Simulation summary

## B10F2Li3V4 in R-3m
r²SCAN results
magnetization M: 0.00 μB/atom

## AsBaCu in P2_13
revTPSS results
magnetization M: 0.00 μB/atom